Simulation summary

When the 10 non-hydroxyl O atoms (those within 4 Å of the defect) at interstitial H (charge -1; as a hydroxyl; nearest metals Ga at 2.5 Å, Zn at 2.7 Å, In at 3.0 Å, In at 3.2 Å and Zn at 3.6 Å) in amorphous form of InGaZnO4 is calculated with r2SCAN meta-GGA (remark: not checked against measurements; a learned potential made the glass; metals trap two of the electrons, and in HSE06 such forms are almost never as stable as charge +1; includes a lasting rearrangement of the glass; without the cell's charged background, about 0.2 eV higher per unit of positive charge), the mean O 1s ΔBE (initial state, same atoms, defective minus defect-free) is 0.03 eV.